Calculated properties

MoF₆ (P3̄1m, #162), pressurized to 0.5 GPa by HSE06+D3 -> volumetric change -5.216 %
Sc2FeAlC (P4/mmm), at 6 GPa by r²SCAN -> volumetric change -4.125 %
SrAlB₂O₆ (R3̄, #148), pressurized to 4 GPa by r²SCAN -> volumetric change -3.745 %
Sc2TiInO6 (R3), at 6 GPa by r²SCAN -> volumetric change -2.987 %
Cu₂AsCl (P3m1, #156), pressurized to 1.5 GPa by r²SCAN -> volumetric change -1.992 %
PbCdF₄ (P4/mmm, #123), pressurized to 5 GPa by HSE06 -> volumetric change -5.065 %
Pt₃Ni₄Cu (I4/mmm, #139), pressurized to 10 GPa by PBEsol -> volumetric change -3.907 %
TiRu₂MoN₄ (P3̄m1, #164), pressurized to 9 GPa by r²SCAN -> volumetric change -2.827 %
Si7Ge2Sn5 (R3m), at 2 GPa by r²SCAN -> volumetric change -2.748 %
Ru₃CuGa₄ (R3̄m, #166), pressurized to 4 GPa by r²SCAN -> volumetric change -1.912 %
Pd₉Ni₂Au (P4/mmm, #123), pressurized to 9 GPa by PBEsol -> volumetric change -3.942 %
TiNiGe (P6̄2m, #189), pressurized to 10 GPa by r²SCAN -> volumetric change -5.083 %
Co₃CuAl₂ (P3m1, #156), pressurized to 3 GPa by PBEsol -> volumetric change -1.761 %
HfFe₄Al₈ (I4/mmm, #139), pressurized to 5 GPa by PBEsol -> volumetric change -3.145 %
ordered SnSi₂.₅Ge₁.₅C₂ (R3m, #160), pressurized to 1.5 GPa by r2SCAN+rVV10 -> volumetric change -2.481 %
NiCu₄ (P4₂/m, #84), pressurized to 8 GPa by r²SCAN -> volumetric change -4.036 %
CdMn₃Se₂Te₂ (R3m, #160), pressurized to 0.5 GPa by PBEsol (remark: not the ground state) -> volumetric change -1.243 %
Cu₂NiSn (R3m, #160), pressurized to 2.5 GPa by r²SCAN -> volumetric change -1.640 %
WFeNi₆ (P4/mmm, #123), pressurized to 5 GPa by PBEsol -> volumetric change -1.961 %
C₃H₉In (P4₂/n, #86), pressurized to 3 GPa by rVV10 -> volumetric change -15.05 %
Pt₃Ge (I4/mcm, #140), pressurized to 6 GPa by r²SCAN -> volumetric change -2.472 %
CS₂ (Cmce, #64), pressurized to 1 GPa by HSE06+D3 -> volumetric change -15.29 %
Ge₇Si₆C (R3m, #160), pressurized to 12 GPa by r²SCAN -> volumetric change -10.28 %
LaAgTiO₄ (P4/nmm, #129), pressurized to 12 GPa by HSE06 -> volumetric change -7.614 %
SrBi2TiO6 (R3), at 12 GPa by HSE06 -> volumetric change -11.91 %
Mg₄CuGa (I422, #97), pressurized to 2 GPa by r²SCAN -> volumetric change -3.222 %
NiAs-type IrSn, pressurized to 3 GPa by r²SCAN -> volumetric change -1.675 %
Ti₂TaC (P6₃/mmc, #194), pressurized to 5 GPa by r²SCAN -> volumetric change -2.684 %
Ge₃Bi₂Te₆ (R3m, #160), pressurized to 4 GPa by r2SCAN+rVV10 -> volumetric change -8.851 %
AgNi8In3 (R3m), at 7.5 GPa by r²SCAN -> volumetric change -4.135 %
mu-Nb₆Co₇, pressurized to 10 GPa by r²SCAN -> volumetric change -6.426 %
rutile-type WO₂, pressurized to 4.5 GPa by r²SCAN -> volumetric change -1.374 %